crystal; case; functional; remark; result
amorphous InGaZnO₄; "Zn atom (bonded to 5 O; 2.52 Å from the defect) at interstitial H (charge +1; as a hydroxyl; nearest metals Ga at 2.4 Å, Zn at 2.4 Å, Zn at 2.5 Å, Zn at 2.8 Å and Ga at 2.9 Å)"; LAK on r2SCAN geometries; "such values missed their lab check; a learned potential made the glass"; quadrupole coupling C_Q of ⁶⁷Zn -22.2 MHz
amorphous In-Ga-Zn oxide (In:Ga:Zn = 3:1:2); "Zn atom (neighbours O at 1.85, 1.87 and 1.99 Å; nearest metal Zn at 3.10 Å; 1.89 Å from the defect) at an O vacancy (charge +2; the missing O was bonded to 3 In and 1 Zn; nearest metals Zn at 1.9 Å, In at 2.3 Å, In at 2.4 Å, In at 2.6 Å and In at 3.4 Å)"; LAK on r2SCAN geometries; "such values missed their lab check; a learned potential made the glass; includes a lasting rearrangement of the glass"; "quadrupole coupling C_Q of ⁶⁷Zn 50.0 MHz; field-gradient asymmetry η 0.65"
amorphous InZnO_x (In/Zn = 1/3); "Zn atom (bonded to 4 O; 3.90 Å from the defect) at interstitial H (charge +1; as a hydroxyl; nearest metals Zn at 2.3 Å, In at 2.7 Å, Zn at 2.7 Å, Zn at 2.8 Å and In at 2.8 Å)"; HSE06 on r2SCAN geometries; "such values missed their lab check; a learned potential made the glass"; quadrupole coupling C_Q of ⁶⁷Zn -16.9 MHz
amorphous In-Zn oxide (In:Zn = 1:1); Zn atom (bonded to 4 O at 1.89 to 2.05 Å), defect-free, quenched sample 4; r2SCAN with semicore states; "such values missed their lab check; a learned potential made the glass"; quadrupole coupling C_Q of ⁶⁷Zn 28.2 MHz
amorphous In-Ga-Zn oxide (In:Ga:Zn = 1:3:6); "Zn atom (bonded to 5 O; 3.50 Å from the defect) at an O vacancy holding two H (charge 0; as two H on metals; the missing O was bonded to 1 In, 1 Ga and 2 Zn; nearest metals Ga at 1.8 Å, Zn at 1.8 Å, Zn at 2.5 Å, In at 2.9 Å and Zn at 3.5 Å)"; HSE06 on r2SCAN geometries; "such values missed their lab check; a learned potential made the glass; includes a lasting rearrangement of the glass"; quadrupole coupling C_Q of ⁶⁷Zn 13.7 MHz